First-principles data

When a single Ru adatom on Ni_1ML/Ru(0001) (pseudomorphic) is calculated with r2SCAN+rVV10 (remark: not checked against measurements; the adatom is metastable, as it's lower once it enters or rearranges the surface; it may sink or react before it hops; it's partly embedded in the top layer; the added element's arrangement is assumed), the lowest hopping diffusion barrier is 0.519 eV.
We ran r2SCAN+rVV10 in VASP on a single Mo adatom on Cu(111) with Pd in a quarter of its top layer (remark: not checked against measurements; the added element's arrangement is assumed) and found that its lowest hopping diffusion barrier is 0.396 eV.
We ran r2SCAN+rVV10 on a single Cu adatom on two layers of pseudomorphic Ag on W(110) (remark: not checked against measurements; a lower site may have been missed; a lower route may have been missed; the added element's arrangement is assumed) and found that its lowest hopping diffusion barrier is 0.340 eV and its exchange diffusion barrier with a surface atom is 0.778 eV.
We ran DFT (PBEsol) on Bi/Mo(110) (single adatom) (remark: the same calculation in r2SCAN+rVV10 missed its lab check on barriers) and found that its lowest hopping diffusion barrier is 0.501 eV.